DFT results

At the r2SCAN+rVV10 level, S incorporated on the F sublattice in lead fluoride (PbF2) (R-3m) (1-in-16 doping, with -3% equibiaxial strain parallel to (111)) (remark: doubtful: it includes the strain energy of another functional's geometry) shows an energy of substitution of 5.87 eV. At the r2SCAN+D3(BJ) level, As incorporated on the Ge sublattice (next to 4 Ge) in Ge3C (P-3m1) (sublattice concentration 1/24) (remark: doubtful: it includes the strain energy of another functional's geometry) shows an energy of substitution of 0.48 eV. At the DFT-PBE level, Al incorporated on the Sn sublattice in SnSi2CGe2 (P3m1) (sublattice concentration 1/4) (remark: doubtful: it includes the strain energy of another functional's geometry) shows an energy of substitution of -0.87 eV. According to PET-OMat-S (machine-learned potential), Ta incorporated on the Ti sublattice in HfZrTi2Si8 (Cm) (sublattice concentration 1/4) has an energy of substitution of 0.66 eV. At the PET-OMAD-S+D3(BJ) (machine-learned potential) level, Hf substituting for Y in rock-salt YN (Fm-3m) (1 in 16) shows an energy of substitution of -0.66 eV. According to MACE-MPA-0 (machine-learned potential), N incorporated on the C sublattice (site 2 of 2) in 4H-silicon carbide (sublattice concentration 1/16) has an energy of substitution of -0.93 eV. According to MACE-MPA-0 (machine-learned potential), In incorporated on the Si sublattice (site 1 of 5) in ordered Si2.5Ge0.5N4 (Pm) (sublattice concentration 1/10) has an energy of substitution of 5.55 eV. According to DFT-PBEsol, Sn incorporated on the In sublattice in InAlS3 (R32) (sublattice concentration 1/6) (remark: doubtful: it includes the strain energy of another functional's geometry) has an energy of substitution of 0.91 eV. At the DFT-r2SCAN level, V substituting for Ti (site 1 of 2) in HfZrTi2N4 (I-4m2) (1 in 8) (remark: doubtful: it includes the strain energy of another functional's geometry) shows an energy of substitution of 1.27 eV. According to DFT-PBE, Ga incorporated on the Al sublattice in ordered In0.5Al0.5Bi (P-4m2) (sublattice concentration 1/8) (remark: doubtful: it includes the strain energy of another functional's geometry) has an energy of substitution of -0.06 eV. At the SevenNet-l3i5+D3(BJ) (machine-learned potential) level, Ge incorporated on the Al sublattice in InAlO3 (P63/mmc) (sublattice concentration 1/6) shows an energy of substitution of 4.52 eV. At the DFT (LDA) level, B incorporated on the Si sublattice (site 3 of 6) in ordered Si0.5Ge0.5 (P3m1) (sublattice concentration 1/18) shows an energy of substitution of 0.72 eV. According to PBE+D3(BJ), S incorporated on the Te sublattice (next to 3 Pd) in PdPtTe2 (R3m) (sublattice concentration 1/14) has an energy of substitution of 0.17 eV. At the PET-OMat-S (machine-learned potential) level, V substituting for Ta in TaW2Si6 (C2/m) (1 in 5) shows an energy of substitution of -0.04 eV. At the DFT (LDA) level, Bi incorporated on the Ge sublattice (site 3 of 3) in SnSi4C2Ge3 (Cm) (sublattice concentration 1/9) (remark: doubtful: it includes the strain energy of another functional's geometry) shows an energy of substitution of 1.67 eV. At the DFT-r2SCAN level, Cd substituting for Ga (site 1 of 2) in Ag2Ga (P-62m) (1 in 9) shows an energy of substitution of -0.24 eV.